the transition state of the gas-phase reaction Al(CH3CH(CH3)O)(CH3)2 + Si(OH)(OSiH3)3 → Al(CH3CH(CH3)O)(CH3)(OH) + Si(CH3)(OSiH3)3, singlet path; second reactant: a molecular model of a lone silanol; surface modeled: silica / ωB97X-D3(BJ) / imag. freq. (abs. value) 76 cm^-1 / Hirshfeld group charge Q of the atoms originating from the first reactant 0.20 e
wz-CoO(0001) with 5.7 bridging OH nm⁻², as a model of the native oxide on cobalt, reaction O-H* + hexyne → O-(hexyne·H)* (hexyne = 3-hexyne), at a gas pressure of 10 Pa, in a 1.40 nm² simulation cell / transition-state theory on optB88-vdW//r2SCAN+rVV10 (remark: r2SCAN+rVV10 missed its lab check on sticking probabilities; a lower path may exist; this method nearly closes the oxide's gap) / Arrhenius activation energy at 250 °C, relative to the adsorbed state 0.39 eV / log10 of the rate constant from the adsorbed state in s⁻¹ at 250 °C 7.3 / log10 of the reverse rate constant in s⁻¹ at 250 °C -2.3 / log10 of the reactive sticking probability at 250 °C -3.2